crystal, space group, case, theory, result
Ga4In4As7Sb, Pm, -, r2SCAN, unit-cell edge length a 7.273 angstrom; b lattice parameter 4.193 angstrom; length of lattice vector c 13.84 angstrom
scheelite-type yttrium orthovanadate, -, "indium-for-vanadium substitution, 1/4 substitution", r2SCAN, unit-cell edge length a 5.147 angstrom; length of lattice vector c 11.22 angstrom; average distance from the dopant site to its 4 nearest neighbors 2.059 angstrom; per-atom volume change ΔV/V0 4.660 %